Computed values

[PBEsol] orthorhombic Br2Cl2CsF2KSi in No. 22: ⟨ε∞⟩ = 2.640, orientationally averaged refractive index in the long-wavelength limit = 1.625
[MACE-MPA-0 (machine-learned potential)] Fe2SN3 in Pm (remark: doubtful: it relaxed to a cell whose proportions differ from the given one's by over 8%): volume = 9.4 Å^3/atom
[PBEsol] orthorhombic NiSc6Zn5 in No. 65: N(E) within ~0.4 eV of EF = 0.810 states/eV per atom
[HSE06] monoclinic Cu2Ga7Sr3 in No. 12: N(E) within ~0.4 eV of EF = 0.334 states/eV per atom
[PET-OMat-S (machine-learned potential)] InGaCl6, sheet: average in-plane Young's modulus of the sheet = 21.46 N/m
[r2SCAN] monoclinic Cu3Ga9In2La6Zn10 in No. 3, distant dopant pair (remark: doubtful: the average over energy may be far from the value at the Fermi level itself, and can even change the other way): N(E) within ~0.4 eV of EF = 0.370 states/eV per atom
[r2SCAN] tetragonal Al2Lu5N2Y in No. 139: mass density = 8.655 g/cm^3, average distance from each atom to its closest neighbor = 2.508 Å, length of lattice vector a = 6.545 Å, unit-cell parameter c = 9.368 Å, mean bond length at the Y site for 2-fold coordination = 2.388 Å, mean bond length at the Lu site for 2-fold coordination = 2.311 Å
[r2SCAN] monoclinic S2Sc6SeTe3 in No. 12: length of lattice vector a = 6.787 Å, b-axis lattice constant = 11.77 Å, unit-cell parameter c = 6.930 Å
[PBEsol] cubic MoTaW2 in No. 216, (110) surface plane, film thickness 6.7 Å: work function Φ = 4.81 eV
[r2SCAN] orthorhombic AlOTi3 in No. 63: N(E) within ~0.2 eV of EF = 0.568 states/eV per atom
[r2SCAN+SOC] hexagonal CuInLa in No. 189, (10-10) surface plane, film thickness 6.4 Å (remark: doubtful: it includes the strain energy of another functional's geometry): specific surface energy = 1.14 J/m2
[r2SCAN] tetragonal ordered Ge0.875Si0.125 in No. 115, neutral Si self-interstitial (Si_i), 32-site supercell: largest displacement magnitude among host-lattice atoms = 0.172 Å
[r2SCAN] orthorhombic As3GaLa2Pd4 in No. 21: N(E) within ~0.4 eV of EF = 0.441 states/eV per atom
[BEEF-vdW] orthorhombic NiSi2Zr in No. 63, (001) surface plane, film thickness 9.6 Å: work function Φ = 4.67 eV
[N12] tetragonal SrZn11 in No. 141, Au substituting for Zn (Au_Zn) (site 1 of 3), 1 out of 22 (remark: doubtful: it includes the strain energy of another functional's geometry): energy of substitution = -0.57 eV
[MVS] tetragonal In2Ir2Sr in No. 139: calculated band gap = 0.00 eV
[PBEsol] orthorhombic IrRuSnTi in No. 44: N(E) within ~0.4 eV of EF = 0.369 states/eV per atom, G_Hill = 98.94 GPa, Young's modulus (Voigt–Reuss–Hill average) = 259.8 GPa, VRH Poisson's ratio = 0.313, speed of sound (longitudinal, polycrystalline) = 5.404 km/s, polycrystalline shear wave velocity = 2.821 km/s
[r2SCAN] Ti6CO2 in P-31m, N substituting for O, 1 in 6: length of lattice vector a = 5.195 Å, unit-cell parameter c = 4.793 Å, doped-site bond distance d_avg, averaged over the 6 nearest neighbours = 2.096 Å, atomic volume change ΔΩ/Ω0 = 0.107 %
[r2SCAN] 24R-SiC in R3m, F substituting for C (site 1 of 8), 4.17% F (remark: doubtful): total spin magnetic moment of the cell = 0.141 μB, largest atomic spin magnetic moment = 0.012 μB
[r2SCAN] hexagonal Ba2Ge3Mg6 in No. 189: N(E) within ~0.4 eV of EF = 0.349 states/eV per atom
[r2SCAN] trigonal ILaNiO6 in No. 149: formation energy per atom = -1.63 eV/atom
[HSE06] trigonal Cl2IK3 in No. 164, (11-20) surface plane, film thickness 9.2 Å: calculated min. direct gap = 4.561 eV
[TASK] trigonal Cd4HgS6Zn in No. 156: calculated largest gap near EF = 1.857 eV, calculated E_LUMO − E_HOMO = 1.857 eV
[rVV10] monoclinic GaI4Y in No. 12, atomically thin sheet, 2-layer slab (remark: doubtful: the result may have an error that comes from the set-up or the analysis): average electron effective mass = 0.63 m_e